Calculated properties

Q: What does DFT-r2SCAN give for Ga₂Al₂As₃P (Fmm2, #42)?
A: The calculated band gap is 1.6 eV.

Q: What does PBEsol+U give for half-Heusler ZrCoSb (F-43m)?
A: The volume is 18 Å³/atom.

Q: What does DFT-r2SCAN give for Y2RuCo3 (R-3m)?
A: The lowest optical phonon at the zone centre (negative if imaginary) is 112.9 cm⁻¹.

Q: What does DFT-PBEsol give for MgY₂Al₇ (P4̄m2, #115)?
A: The calculated band gap is 0.0 eV.

Task: estimate the DFT-r2SCAN result for Mg₄Hg₂Te₅S (P1, #1).
Answer: volume 32 Å³/atom

Task: estimate the DFT-r2SCAN result for LiSnBr₃ (P2₁/m, #11) (applied [100]–[010] shear of +2.25%).
Answer: lowest optical phonon at the zone centre (negative if imaginary) 26.17 cm⁻¹, mean electronic relative permittivity 3.854 and long-wavelength refractive index (mean over directions) 1.963

Task: estimate the DFT-HSE06 result for Sc₂IrCu (Fm3̄m, #225) (+2.4% biaxial strain parallel to (110)) (remark: without LO-TO splitting).
Answer: highest zone-center phonon frequency 275 cm-1

Experiment gives unstrained BaF2 (Fm-3m) a thermal conductivity of 0.109 W/(cm K) (single crystal, 305 K).
Q: What does DFT-PBEsol give for fluorite-type BaF₂ (+1.6% biaxial strain parallel to (110))?
A: The lowest optical phonon at the zone centre (negative if imaginary) is 165.6 cm⁻¹, the mean lattice thermal conductivity at 300 K is 4.693 W/(m K) and the mean lattice thermal conductivity at 300 K with a single isotope of each element is 4.700 W/(m K).

Q: What does DFT-PBEsol give for ordered In₀.₈Al₀.₂P (I4̄, #82)?
A: The bulk modulus is 71 GPa.

Q: What does evGW@r2SCAN give for CsBiSTe (R3m, #160)?
A: The calculated band gap is 2.2 eV.

Q: What does MACE-MPA-0 (machine-learned potential) give for SrCu₂SiSSe₃ (P1, #1) (remark: without LO-TO splitting)?
A: The highest zone-center phonon frequency is 434 cm-1.

Q: What does DFT (LDA) give for Ga₂NP (P3m1, #156) (+1.2% biaxial strain parallel to (101̄0)) (remark: doubtful: the average over energy may be far from the value at the Fermi level itself, and can even change the other way)?
A: The density of states within about 0.2 eV of the Fermi level is 0.087 states/eV per atom.

Q: What does PBEsol+DMFT give for CrFeSe₂ (P4̄m2, #115) (remark: not the ground state)?
A: The largest lasting moment of a d shell in the paramagnet is 1.845 μB, the largest instantaneous moment of a d shell is 2.687 μB and the mass enhancement of the quasiparticles is 4.279.

Task: estimate the r2SCAN+rVV10 result for Ge₃STe₂ (Cm, #8).
Answer: mean electron effective mass 0.20 m_e

Task: estimate the SG4 result for In₂Ga₂As₃Sb (Cmm2, #35).
Answer: volume 27 Å³/atom

Q: What does DFT-PBEsol give for Mg₃PI₃ (Pm, #6)?
A: The volume is 34 Å³/atom.

Q: What does DFT-PBEsol give for Ga2AlPSb2 (P3m1) (+1% biaxial strain in the (10-10) plane)?
A: The lowest optical phonon at the zone centre (negative if imaginary) is 43.27 cm⁻¹.

Task: estimate the DFT-PBEsol result for RbCsK₃F₅ (Cm, #8).
Answer: volume 21 Å³/atom

Task: estimate the DFT-PBEsol result for B20 MnSi.
Answer: lowest optical phonon at the zone centre (negative if imaginary) 214.8 cm⁻¹

Task: estimate the DFT-r2SCAN result for AgPtNiZn (I4̄m2, #119) (same cell size and shape as MgPtNiZn).
Answer: Drude plasma energy (along c) 6.926 eV, resistivity times mean free path, ρλ (mean over directions) 9.342 10⁻¹⁶ Ω m², resistivity times mean free path, ρλ (in the basal plane) 10.11 10⁻¹⁶ Ω m² and resistivity times mean free path, ρλ (along c) 8.110 10⁻¹⁶ Ω m²

Q: What does SevenNet-l3i5 (machine-learned potential) give for Ti₂Ru₃Al (P4/mmm, #123) (under biaxial strain of +3.6% in the (001) plane, other dimensions fixed)?
A: The energy relative to the unstrained cell is 59.84 meV/atom and the mean in-plane stress, positive in tension is 16.93 GPa.

Q: What does PET-OMat-S (machine-learned potential) give for In2B6N5P3 (P3m1)?
A: The formation energy is 0.0 eV/atom.

Task: estimate the rigid-ion Morse (force field) result for Ba₄Sr₂ZrO₈ (I4/mmm, #139).
Answer: transverse speed of sound in a polycrystal 2.494 km/s and elastic Debye temperature 304.2 K

Task: estimate the DFT-r2SCAN result for BeCdPb₂P₄ (I4̄, #82) (same cell size and shape as BeCdSn₂P₄).
Answer: mean distance to the nearest neighbour 2.306 Å and mean distance from the Pb site to its 4 nearest neighbours 2.587 Å

Task: estimate the DFT-HSE06 result for Cs₂VI₃F (Immm, #71) (+1% strain applied along the [010] axis).
Answer: calculated band gap 2.9 eV

Q: What does SevenNet-l3i5+D3(BJ) (machine-learned potential) give for CsTaOBrF₃ (P1, #1) (remark: without LO-TO splitting)?
A: The highest zone-center phonon frequency is 634 cm-1.

Q: What does DFT-HSE06 give for ZnCd3STe3 (Cm)?
A: The calculated band gap is 1.6 eV.

Q: What does TASK give for ZnGa₆SnN₈ (P4̄2m, #111)?
A: The calculated smallest direct gap is 1.791 eV.

Q: What does MS2 give for BaZn (Cmcm, #63)?
A: The formation energy is -0.1 eV/atom.

Q: What does r2SCAN+D3(BJ) give for Bi₃AsSe₆ (R3m, #160) (+2% biaxial strain parallel to (0001))?
A: The calculated band gap is 0.2 eV.

Q: What does PET-OMAD-S (machine-learned potential) give for Pb₅SnS₂Te₄ (Pm, #6) (remark: without LO-TO splitting)?
A: The highest zone-center phonon frequency is 172 cm-1.

Task: estimate the DFT-PBEsol result for Sr₂MoH₂ (Fmmm, #69).
Answer: volume 21 Å³/atom